Calculated properties

Calculations on the gas-phase abstraction Sc(MeCp)3 + H → Sc(cyclo[C(CH2)CHCHCHCH])(MeCp)2 + H2 with r²SCAN-D4//ωB97X-D3(BJ) (remark: the same calculation in ωB97M-V missed its lab check on activation energies) yield an activation enthalpy at 298 K (from separated reactants, doublet path) of -12.1 kJ/mol.